Computed values

Compound & Space group & Theory & Magnetic moment per atom [μ_B/atom] \\
\hline
ThTc2Si2 & I4/mmm & DFT-PBE & 0.00 \\
BiCaO$_2$Br & Cmcm, #63 & optB86b-vdW & 0.00 \\
cesium antimonide (Cs$_3$Sb$_7$) & R3m, #160 & HSEsol & 0.00 \\
Eu$_7$O$_7$Br$_4$ & R3m, #160 & DFT-PBE & 1.78 \\
sodium hexafluoroindate (Na$_3$InF$_6$) & Fm-3m, #225 & hybrid DFT (HSE06) & 0.00 \\
CsHfO2F & P4/mmm & hybrid DFT (HSE06) & 0.00 \\
CdSrSbAs & Pnma, #62 & DFT (r2SCAN) & 0.00 \\
cesium sodium iridium fluoride (Cs$_2$NaIrF$_6$) & Fm-3m, #225 & r²SCAN+rVV10 & 0.00 \\
1T-GeS2 & P-3m1 & optB86b-vdW & 0.00 \\
rubidium tellurate (Rb$_2$TeO$_4$) & I-4, #82 & DFT (r2SCAN) & 0.00 \\
H$_4$Si$_6$CO$_{12}$ & R-3m, #166 & DFT (r2SCAN) & 0.00 \\
magnesium silicon arsenide (MgSiAs$_2$) & Pmc2$_1$, #26 & DFT (r2SCAN) & 0.00 \\
BaPtSi3 & I4mm & r²SCAN+rVV10 & 0.00 \\
RuRh$_4$Ga$_5$ intermetallic & C2/m, #12 & DFT-PBE & 0.00 \\
TeO3 & R-3 & r²SCAN+rVV10 & 0.00 \\
NbRhPb intermetallic & F-43m, #216 & DFT (r2SCAN) & 0.00 \\
Cr2TiNbO8 & Imm2 & PBE+U & 0.42 \\
palladium thallium boride (Pd$_6$Tl$_2$B) & Fm-3m, #225 & DFT-PBE & 0.00 \\
iron scandium aluminum oxide (FeSc$_4$Al$_3$O$_{12}$) & P-6m2, #187 & hybrid DFT (HSE06) & 0.00 \\
sodium barium arsenide (NaBaAs) & P6$_3$/mmc, #194 & r²SCAN+rVV10 & 0.00 \\
tungsten iridium boride (W$_4$Ir$_4$B) & C2/m, #12 & DFT-PBE & 0.00 \\
WOCl3 & P42nm & DFT-PBE & 0.00 \\
MgP2O6 & C2 & DFT (r2SCAN) & 0.00 \\
LiVO$_6$H$_6$ & R3, #146 & r²SCAN+U+rVV10 & 0.00 \\
K2HfS3 & P63/mcm & DFT (r2SCAN) & 0.00 \\
HSF & P2$_1$, #4 & DFT (r2SCAN) & 0.00 \\
dichromium pentafluoride (Cr$_2$F$_5$) & Fmmm, #69 & r²SCAN+U & 0.00 \\
NaBa$_2$NbO$_6$ & Amm2, #38 & DFT (r2SCAN) & 0.00 \\
lithium strontium vanadate (LiSrVO$_4$) & Fdd2, #43 & DFT (r2SCAN) & 0.00 \\
Ga$_2$S$_3$O$_{10}$F$_4$ & P1, #1 & r²SCAN+rVV10 & 0.00 \\
KCo2S2 & I4/mmm & DFT-PBE & 0.37 \\
SnRa$_2$Br$_3$Cl$_3$ & P2$_1$/c, #14 & HSEsol & 0.00 \\